Calculated properties

Task: estimate the r2SCAN+rVV10 result for RaGdCuSe3 [Cmcm].
Answer: effective hole mass parallel to a 0.44 m_0, hole effective mass along c 1.3 m_0 and hole effective mass along the b axis 1.8 m_0

Q: What does r2SCAN+rVV10 give for Br1 Cl3 H2 Np2 [Pm]?
A: The in-plane hole effective mass is 8.7 m_0, the hole DOS effective mass is 12 m_0, the N$_{v}$ at 300 K is 1.1e+21 cm⁻³, the VB1–VB2 splitting in the spin channel of the VBM is 0.01 eV and the depth of the opposite-spin valence-band top below the VBM is 0.00 eV.

Q: What does r2SCAN+rVV10 give for C$_{6}$H$_{14}$O$_{2}$S$_{2}$ [P$\bar{1}$]?
A: The shear modulus μ is 6.1 GPa, the elastic modulus is 16.0 GPa, the Poisson ratio (ν) is 0.30, the calculated density is 1.42 g/cm³, the modulus of hydrostatic compression is 12.2 GPa and the A$_{U}$ is 5.5.

Q: What does r²SCAN give for intermetallic Sc$_{2}$CuAg$_{3}$ [P4mm]?
A: The formation energy per atom is -0.26 eV per atom.

Task: estimate the r²SCAN result for SrIr$_{2}$As$_{2}$ (strontium iridium arsenide) [I4/mmm].
Answer: volume per atom 19.4 A^3/atom

Task: estimate the r²SCAN result for Zr$_{4}$Al$_{11}$Ge (zirconium aluminum germanide) [Pmmm].
Answer: volume per atom 17.2 A^3/atom

Q: What does r²SCAN give for intermetallic ZrAu$_{6}$In [C2/m]?
A: The average Bader volume per Zr atom is 12.9 Å3, the average Bader volume per Au atom is 19.7 Å3 and the average Bader volume per In atom is 15.7 Å3.

Q: What does r²SCAN give for intermetallic Y$_{4}$MgPt [F$\bar{4}$3m]?
A: The stiffness matrix element C$_{11}$ is 90.4 GPa, the stiffness matrix element C$_{12}$ is 38.6 GPa and the stiffness matrix element C$_{44}$ is 20.8 GPa.

Task: estimate the r²SCAN result for MoFeGe [F-43m].
Answer: average Bader volume per Mo atom 15.0 Å3, average Bader volume per Fe atom 12.3 Å3 and average Bader volume per Ge atom 16.2 Å3

Q: What does r²SCAN give for BaPa$_{2}$O$_{6}$ (barium protactinium oxide) [P$\bar{3}$m1]?
A: The d$_{NN}$(Pa–O) is 2.02 angstrom and the d$_{NN}$(Ba–O) is 2.65 angstrom.

Task: estimate the r²SCAN result for intermetallic Sc$_{5}$Cu [C2/m].
Answer: formation energy per atom -0.03 eV per atom

Task: estimate the r²SCAN result for Sc6GaAl [P4/mmm].
Answer: reflectivity (450 nm) 40 %, reflectivity (550 nm) 56 %, reflectivity (633 nm) 59 % and reflectivity (650 nm) 58 %

Q: What does HSE06 give for As1 O4 Rh1 [Cmmm]?
A: The computed electronic band gap is 0.73 eV.

Q: What does r²SCAN give for intermetallic V$_{3}$Zn$_{4}$ [P6$_{3}$/m]?
A: The nearest-neighbour spacing d(V–V) is 2.65 angstrom and the d$_{NN}$(V–Zn) is 2.66 angstrom.

Q: What does r2SCAN+U give for Sr$_{4}$LaMn$_{5}$O$_{13}$ (strontium lanthanum manganese oxide) [P2/m]?
A: The volume per atom is 12.6 A^3/atom.

Task: estimate the r²SCAN result for YCo$_{4}$As$_{2}$ (yttrium cobalt arsenide) [P4$_{2}$/mnm].
Answer: electric field gradient V$_{zz}$ at As -5.73 ×10²¹ V/m², asymmetry parameter of the electric field gradient at As 0.91, absolute value of eQV_zz/h at the arsenic nucleus 43.1 MHz and highest nuclear quadrupole resonance frequency of arsenic 24.3 MHz